Simulation summary

orthorhombic Mo₃NiRh₄ in Cmm2
functional: OFR2
volume: 14 Å³/atom

HgZn3SSe3 in Cm
functional: hybrid DFT (HSE06)
calculated smallest direct gap: 1.589 eV

monoclinic Co₂Cu₃Pt₂ in C2/m, under biaxial strain of +1.5% in the (001) plane
functional: DFT-PBEsol
N(E) within ~0.2 eV of EF: 1.007 states/eV per atom
DOS spin polarization near EF: -61.47 %
largest local magnetic moment (spin contribution): 1.713 Bohr magnetons
strain energy: 5.584 meV/atom
mean in-plane stress (negative in compression): 4.798 GPa

Hg2BeTe3 in P-3m1
functional: PET-OMat-S (machine-learned potential)
minimum optical phonon frequency ω_min at the Γ point (imaginary modes negative): -82.12 cm⁻¹

tetragonal Cd₃Hg₂S₄Se in I-4m2
functional: sX-LDA
calculated E_gap: 0.9 eV

cubic In₂O₄Pb in Fd-3m, cell parameters taken from CaIn₂O₄
functional: hybrid DFT (HSE06)
average nearest-neighbor distance: 2.186 Å
average of the 4 shortest interatomic distances from the Pb site: 2.298 Å

monoclinic B₃O₁₅P₃PbSr₂ in C2, uniaxial [100] strain of +2%
functional: DFT (r2SCAN)
remark: doubtful
electron effective mass m*: 2.76 m0

tetragonal NbW₇ in P4/mmm, uniaxial [110] strain of +3.6%
functional: DFT (r2SCAN)
calculated E_gap: 0.0 eV